Computed values

Ni grown on Ni(111) by thermal ALD with NiCp(NO) as the precursor and O2 as the co-reactant, doses: 10 Pa for 2 s then 100 Pa for 10 s, with 5 s purges
functional: a mean-field microkinetic model on r²SCAN+rVV10//rev-vdW-DF2 (worse than guessing on published processes)
remark: this model missed its lab check; the growth of metal is probably false, as such processes give oxides; the model has no sink for the precursor's carbon, so any that stays limits growth; saturation is unsure, as dense layers rebuild the surface; self-limited growth, with solid NiO favoured
net Ni GPC at 300 °C: 4.9 atoms/nm²

NiSi deposited by thermal ALD on Ni/Si-terminated NiSi(010) (axes b < a < c), NiCl2 then SiCl4 then H2, doses: 10 Pa for 2 s then 100 Pa for 10 s then 100 Pa for 10 s, with 5 s purges
functional: a mean-field microkinetic model on optB88-vdW//rev-vdW-DF2 (worse than guessing on published processes)
remark: this model missed its lab check; growth may be false or begin too cold, as the functionals may put it too far downhill; growth from the precursor alone may be false; saturation is unsure, as dense layers rebuild the surface; unlimited, CVD-like growth from an endless supply of gas, off the film's composition, with solid NiCl2 favoured
net Ni GPC at 300 °C: 1.6 atoms/nm²
net Si GPC at 300 °C: 0.00 atoms/nm²